Simulation summary

Calculations on Au2In (Cmcm, #63) with r2SCAN meta-GGA (remark: doubtful: it relaxed to a cell whose proportions differ from the given one's by over 8%; without LO-TO splitting) yield a highest Γ-point phonon frequency of 147 cm⁻¹.
Calculations on Sr2SnO4 (strontium orthostannate) (P2_1/m, #11) (in the Sr2GeO4 lattice) with r2SCAN meta-GGA (remark: without LO-TO splitting) yield a highest Γ-point phonon frequency of 779 cm⁻¹.
Calculations on LuScCu2O2Te2 (P4mm, #99) (in the LuScCu2O2Se2 lattice) with MACE-MPA-0 (machine-learned potential) (remark: without LO-TO splitting) yield a highest Γ-point phonon frequency of 491 cm⁻¹.
With DFT-LDA, we obtain for RhAsTe (P2_13, #198) (remark: without LO-TO splitting) a highest Γ-point phonon frequency of 253 cm⁻¹.
With PET-OMat-S (machine-learned potential), we obtain for GaAl6P2As5 (R3m, #160) (remark: without LO-TO splitting) a highest Γ-point phonon frequency of 431 cm⁻¹.
Calculations on TiVW2 (F-43m, #216) with HSE06 hybrid DFT (remark: without LO-TO splitting) yield a highest Γ-point phonon frequency of 279 cm⁻¹.
With GGA-PBEsol, we obtain for CaMgZn2Al (I-4m2, #119) (+0.75% (001) biaxial strain) (remark: without LO-TO splitting) a highest Γ-point phonon frequency of 271 cm⁻¹.
Calculations on Ga4AsPSb2 (I-4, #82) (+0.5% uniaxial deformation along [100]) with r2SCAN meta-GGA (remark: without LO-TO splitting) yield a highest Γ-point phonon frequency of 340 cm⁻¹.
With PET-OMAD-S (machine-learned potential), we obtain for ZrCuSn (P6_3mc, #186) (+1.5% (0001) biaxial strain) (remark: without LO-TO splitting) a highest Γ-point phonon frequency of 201 cm⁻¹.
With GGA-PBEsol, we obtain for HfNbMoN3 (P312, #149) (remark: without LO-TO splitting) a highest Γ-point phonon frequency of 597 cm⁻¹.
With r2SCAN meta-GGA, we obtain for MgCuNi2C (P4/mmm) (remark: without LO-TO splitting) a highest Γ-point phonon frequency of 602 cm⁻¹.
Calculations on YbHgSn (P6_3mc, #186) (+2% (0001) biaxial strain) with r2SCAN meta-GGA (remark: without LO-TO splitting) yield a highest Γ-point phonon frequency of 126 cm⁻¹.